* an extra Ga atom in amorphous Zn2SiO4, charge +3, Fermi level at mid-gap, mean over cells' lowest sites: PBEsol on r2SCAN geometries (remark: not checked against measurements; a learned potential made the glass) solution energy with respect to elemental bulk Ga -1.63 eV, solution energy relative to a free gallium atom -4.70 eV